Computed values

Task: estimate the DD-r2SCAN result for Rh_i in monoclinic HfO2 (total magnetic moment 0 μB for q = +1 and 1 μB for q = 0) (remark: one charge is never the lowest (negative U); such values missed their lab check).
Answer: vertical emission energy if radiative (electron capture at charge +1) 0.19 eV and vertical photoionization energy (electron release from charge 0) 3.41 eV

Q: What does r2SCAN meta-GGA give for a freestanding 1.21 nm (110) film of cubic AlNi in Pm-3m (thickness: 6 atomic layers, top-side adsorbate: ordered H at 8.6 atoms/nm², temperature: 300 K, transport direction: [001]) (remark: not checked against measurements)?
A: The ballistic conductance per width (Fermi level shifted by -0.2 eV) is 12.7 G₀/nm, the ballistic conductance per width (Fermi level shifted by -0.1 eV) is 11.9 G₀/nm, the ballistic conductance per width (Fermi level shifted by +0.1 eV) is 12.1 G₀/nm and the ballistic conductance per width (Fermi level shifted by +0.2 eV) is 11.5 G₀/nm.

Q: What does r2SCAN+rVV10//rev-vdW-DF2 give for the reaction Ta(N(CH3)2)3(NH)* → Ta(N(CH3)2)3* + NH* on N-terminated ε-TaN(10-11) (remark: this method puts whole depositions too far uphill)?
A: The reaction energy (each species adsorbed separately) is 0.15 eV.

Q: What does PBEsol + Boltzmann transport with a constant mean free path give for cubic PdSc in Pm-3m (geometry optimized at the r²SCAN level) (remark: the same calculation in r2SCAN missed its lab check)?
A: The apparent carrier density from the size of the mean Hall coefficient at 295 K is 10.3 ×10²² cm⁻³ and the Hall mobility at 295 K per nm of mean free path is 0.776 cm²/(V s).

Q: What does r2SCAN meta-GGA give for an O atom (bonded to 2 Ga and 1 Zn; 2.91 Å from the defect) at an O vacancy holding one H (charge +1; as H on metal; the missing O was bonded to 1 In, 1 Ga and 2 Zn; nearest metals Ga at 1.8 Å, Zn at 1.9 Å, In at 2.4 Å, Zn at 2.6 Å and Ga at 3.6 Å) in In-Ga-Zn oxide (amorphous, 1:3:2 metal atomic ratio) (remark: such values missed their lab check; a learned potential made the glass)?
A: The quadrupole coupling C_Q of ¹⁷O is 4.73 MHz and the field-gradient asymmetry η is 0.76.

Task: estimate the r2SCAN+rVV10//rev-vdW-DF2 result for Mn5Si3-type Zr5Si3 (remark: only collinear orders in a small cell were searched).
Answer: net magnetic moment per formula unit 0.14 μB and largest atomic moment 0.06 μB

Q: What does HSE06 on r2SCAN geometries give for an O atom (bonded to 1 In and 2 Ga; 3.52 Å from the defect) at interstitial H (charge -1; as a hydroxyl; nearest metals Ga at 2.5 Å, Ga at 2.5 Å, In at 2.5 Å, In at 2.6 Å and In at 2.7 Å) in amorphous In-Ga oxide (In:Ga = 3:1) (remark: such values missed their lab check; a learned potential made the glass; metals trap two of the electrons, and in HSE06 such forms are almost never as stable as charge +1)?
A: The quadrupole coupling C_Q of ¹⁷O is 4.85 MHz.

Task: estimate the r2SCAN+rVV10 result for the reaction O-H* + SiH3(NSi2H6) → O-SiH2(NSi2H6)* + H2 (first ligand exchange) on α-cristobalite SiO2(101) at a hydroxyl coverage of 4.9 nm⁻² (one OH per silanol Si) (in-plane supercell area of 1.63 nm²).
Answer: length of the new Si-O bond in the product 1.64 Å